Task: estimate the optB86b-vdW result for cubic Pt7Mg (Fm-3m).
Answer: volume 15.3 Å³ per atom

Q: What does PET-OMat-S+D3(BJ) (machine-learned potential) give for rhombohedral ordered In0.75Ga0.25Se0.5S0.5 (R3m) (+3% uniaxial deformation along [11-20])?
A: The volume is 26.8 Å³ per atom.